[HSE06-D3(BJ)//r2SCAN+rVV10] amorphous SiO₂ with a surface F coverage of 4.1 nm⁻², etch step (*O)SiF3 + HF(g) + NH3(g) → *OH + NH3(g) + SiF4(g) (HF breaking the last Si-O back bond, with NH3 as the proton's relay; once the site has reacted with 2 HF), at the Si that starts bonded to F at 1.56, F at 1.57, F at 1.57 and O at 1.60 Å, whose 1.60 Å bond breaks, 1.45 nm² cell (remark: one edge is a state of the slab's back; one patch of a glass that a learned potential made; one site of one small amorphous model; the surface is metastable, as it has a lower form): computed gap of the thin slab with its surface states (before the step) = 7.71 eV, highest occupied level of the slab (before the step, relative to vacuum) = -9.67 eV, lowest unoccupied level of the slab (before the step, relative to vacuum) = -1.96 eV, computed gap of the thin slab with its surface states (after the step, with any gaseous product gone) = 7.60 eV, highest occupied level of the slab (after the step, with any gaseous product gone, relative to vacuum) = -9.43 eV, lowest unoccupied level of the slab (after the step, with any gaseous product gone, relative to vacuum) = -1.83 eV
[HSE06-D3(BJ)//r2SCAN+rVV10] amorphous HfO2 with 6.7 OH per nm², reaction O-H* + TiCl4 → O-TiCl3* + HCl (first ligand exchange), 1.19 nm² cell (remark: one patch of a glass that a learned potential made): computed gap of the thin slab with its surface states (before the step) = 5.26 eV, highest occupied level of the slab (before the step, relative to vacuum) = -6.38 eV, lowest unoccupied level of the slab (before the step, relative to vacuum) = -1.11 eV, computed gap of the thin slab with its surface states (after the step, with any gaseous product gone) = 3.83 eV, highest occupied level of the slab (after the step, with any gaseous product gone, relative to vacuum) = -7.08 eV, lowest unoccupied level of the slab (after the step, with any gaseous product gone, relative to vacuum) = -3.25 eV
[HSE06-D3(BJ)//r2SCAN+rVV10] β-Si₃N₄(0001) (NH₂: 6.0/nm², NH: 6.0/nm²), reaction Ga-N-H* + TiCl4 → Ga-N-TiCl3* + HCl (next cycle's ligand exchange; following N-H* + GaMe3 → N-GaMe2* + CH4 and then N-GaMe2* + NH3 → N-GaMe(NH2)* + CH4 and then N-GaMe(NH2)* + NH3 → N-Ga(NH2)2* + CH4; the grafted Ga is bonded to one N and one NH2 of the surface), 1.50 nm² cell: computed gap of the thin slab with its surface states (before the step) = 4.24 eV, highest occupied level of the slab (before the step, relative to vacuum) = -5.10 eV, lowest unoccupied level of the slab (before the step, relative to vacuum) = -0.86 eV, computed gap of the thin slab with its surface states (after the step, with any gaseous product gone) = 3.35 eV, highest occupied level of the slab (after the step, with any gaseous product gone, relative to vacuum) = -6.31 eV, lowest unoccupied level of the slab (after the step, with any gaseous product gone, relative to vacuum) = -2.95 eV
[HSE06-D3(BJ)//r2SCAN+rVV10] clean AlAs(110), reaction Zn (adatom) + Al (top layer) → Zn (top layer) + Al (adatom) (incorporation of an adatom), 1.36 nm² cell (remark: its k-points omit Γ, so the gap may be too wide): computed gap of the thin slab with its surface states (with Zn as an adatom) = 1.91 eV, highest occupied level of the slab (with Zn as an adatom, relative to vacuum) = -5.52 eV, lowest unoccupied level of the slab (with Zn as an adatom, relative to vacuum) = -3.60 eV, computed gap of the thin slab with its surface states (with Zn in the top layer, and the Al atom that it displaced as an adatom nearby) = 2.05 eV, highest occupied level of the slab (with Zn in the top layer, and the Al atom that it displaced as an adatom nearby, relative to vacuum) = -5.58 eV, lowest unoccupied level of the slab (with Zn in the top layer, and the Al atom that it displaced as an adatom nearby, relative to vacuum) = -3.53 eV
[r2SCAN+rVV10] dimerized Ge(100)-(2×1) with one terminal Ge-Br bond per dimer atom, etch step (*Ge)GeBr3 + HBr(g) → *GeH + GeBr4(g) (HBr breaking the last Ge-Ge back bond; once the site has reacted with 2 HBr), 1.28 nm² cell (remark: includes the strain of a crowded layer; its k-points omit Γ, so the gap may be too wide; the saddle covers only a later part of the step): computed gap of the thin slab with its surface states (at the transition state) = 0.74 eV
[HSE06-D3(BJ)//r2SCAN+rVV10] hydroxylated monoclinic ZrO₂(1̄11), with 4.5 bridging OH per nm², reaction O-AlEt2* + H2O → O-AlEt(OH)* + C2H6 (co-reactant's ligand exchange; following O-H* + AlEt3 → O-AlEt2* + C2H6; the grafted Al is bonded to two O of the surface), 1.33 nm² cell: computed gap of the thin slab with its surface states (before the step) = 4.61 eV, highest occupied level of the slab (before the step, relative to vacuum) = -6.59 eV, lowest unoccupied level of the slab (before the step, relative to vacuum) = -1.98 eV, computed gap of the thin slab with its surface states (at the transition state) = 4.73 eV
[HSE06-D3(BJ)//r2SCAN+rVV10] (100)-oriented Si₀.₅Ge₀.₅ with a 2×1 surface whose dimer atoms each carry one H, etch step (*Ge)(*GeH)(*Si)SiH + Cl2(g) → (*Ge)(*GeH)SiHCl + *SiCl (Cl2 breaking the Si-Si back bond), at the Si that starts bonded to H at 1.49, Si at 2.36, Ge at 2.40 and Ge at 2.45 Å, whose 2.36 Å bond breaks, 1.22 nm² cell (remark: its k-points omit Γ, so the gap may be too wide; one random arrangement of the alloy): computed gap of the thin slab with its surface states (before the step) = 2.07 eV, highest occupied level of the slab (before the step, relative to vacuum) = -5.27 eV, lowest unoccupied level of the slab (before the step, relative to vacuum) = -3.20 eV, computed gap of the thin slab with its surface states (after the step, with any gaseous product gone) = 2.12 eV, highest occupied level of the slab (after the step, with any gaseous product gone, relative to vacuum) = -5.61 eV, lowest unoccupied level of the slab (after the step, with any gaseous product gone, relative to vacuum) = -3.49 eV
[HSE06-D3(BJ)//r2SCAN+rVV10] F-Si(111) surface with each top Si atom singly terminated, etch step (*Si)2SiF2 + Br2(g) → (*Si)SiBrF2 + *SiBr (Br2 breaking the Si-Si back bond; once the site has reacted with 1 F2), 1.15 nm² cell (remark: an adsorbed atom starts beneath the surface; its k-points omit Γ, so the gap may be too wide): computed gap of the thin slab with its surface states (before the step) = 1.90 eV, highest occupied level of the slab (before the step, relative to vacuum) = -7.36 eV, lowest unoccupied level of the slab (before the step, relative to vacuum) = -5.45 eV
[HSE06-D3(BJ)//r2SCAN+rVV10] bare In0.5Ga0.5As(110), etch step *GaCl2 + HCl(g) → *GaCl2-Cl + H (on 1 As), where Cl is shared with Ga (HCl splitting its H-Cl bond; once the site has reacted with 2 HCl), 1.46 nm² cell (remark: its k-points omit Γ, so the gap may be too wide; the alloy is an ordered stand-in; the reference surface relaxed to a lower form; the site starts with other ligands than the equation's): computed gap of the thin slab with its surface states (before the step) = 1.88 eV, highest occupied level of the slab (before the step, relative to vacuum) = -6.02 eV, lowest unoccupied level of the slab (before the step, relative to vacuum) = -4.13 eV, computed gap of the thin slab with its surface states (with the products adsorbed) = 1.81 eV
[r2SCAN+rVV10] clean a-InGaZnO₄ surface, etch step F2(g) → F (on 1 O) + F (on 2 Zn) (F2 breaking its F-F bond), 1.16 nm² cell (remark: one patch of a glass that a learned potential made): computed gap of the thin slab with its surface states (before the step) = 1.92 eV
[r2SCAN+rVV10] chlorinated α-Al2O3(0001), with 5.1 terminal Cl and 5.1 bridging OH per nm², etch step *AlCl + HF(g) → *AlCl-F + H (on 1 O) (HF splitting its H-F bond), 1.37 nm² cell (remark: the saddle may be that of another motion): computed gap of the thin slab with its surface states (at the transition state) = 5.65 eV
[HSE06-D3(BJ)//r2SCAN+rVV10] bixbyite In₂O₃(111) fluorinated to 10.1 F nm⁻², etch step *InF4 + HF(g) → *InF4-F + H (on 1 F) (HF splitting its H-F bond), 1.78 nm² cell (remark: one edge is a state of the slab's back; the surface has many forms, and lower ones may exist): computed gap of the thin slab with its surface states (before the step) = 2.50 eV, highest occupied level of the slab (before the step, relative to vacuum) = -8.46 eV, lowest unoccupied level of the slab (before the step, relative to vacuum) = -5.96 eV
[HSE06-D3(BJ)//r2SCAN+rVV10] hydroxylated wurtzite ZnO(0001), with 5.6 bridging OH per nm², reaction O-H* + SnCl4 → O-SnCl3* + HCl (first ligand exchange), 1.08 nm² cell (remark: other bonds change too; the polar slab has an unscreened field): computed gap of the thin slab with its surface states (after the step, with any gaseous product gone) = 2.90 eV, highest occupied level of the slab (after the step, with any gaseous product gone, relative to vacuum) = -7.01 eV, lowest unoccupied level of the slab (after the step, with any gaseous product gone, relative to vacuum) = -4.11 eV
[HSE06-D3(BJ)//r2SCAN+rVV10] H-covered AlN(000-1), neutral Sc atom on Al's site, H on three top atoms in four, 1.00 nm² cell (remark: its k-points omit Γ, so the gap may be too wide): computed gap of the thin slab with its surface states (with Sc in the sixth atomic layer) = 3.80 eV, highest occupied level of the slab (with Sc in the sixth atomic layer, relative to vacuum) = -4.53 eV, lowest unoccupied level of the slab (with Sc in the sixth atomic layer, relative to vacuum) = -0.73 eV
[HSE06-D3(BJ)//r2SCAN+rVV10] hydrogen-covered (112̄0) surface of 4H-SiC, neutral S atom on C's site, 1.07 nm² cell (remark: includes a rearrangement of the surface; its k-points omit Γ, so the gap may be too wide): computed gap of the thin slab with its surface states (with S in the fourth atomic layer) = 1.38 eV, highest occupied level of the slab (with S in the fourth atomic layer, relative to vacuum) = -3.22 eV, lowest unoccupied level of the slab (with S in the fourth atomic layer, relative to vacuum) = -1.84 eV, computed gap of the thin slab with its surface states (with S in the fifth atomic layer) = 1.38 eV, highest occupied level of the slab (with S in the fifth atomic layer, relative to vacuum) = -3.22 eV, lowest unoccupied level of the slab (with S in the fifth atomic layer, relative to vacuum) = -1.84 eV
[HSE06-D3(BJ)//r2SCAN+rVV10] H-terminated diamond(111), one H per top-layer C atom, etch step (*C)3CH + H(g) → (*C)2CH2 + *C• (H• breaking the C-C back bond), 0.88 nm² cell (remark: its k-points omit Γ, so the gap may be too wide): computed gap of the thin slab with its surface states (before the step) = 3.75 eV, highest occupied level of the slab (before the step, relative to vacuum) = -4.41 eV, lowest unoccupied level of the slab (before the step, relative to vacuum) = -0.66 eV, computed gap of the thin slab with its surface states (at the transition state) = 2.28 eV, computed gap of the thin slab with its surface states (with the products adsorbed) = 2.57 eV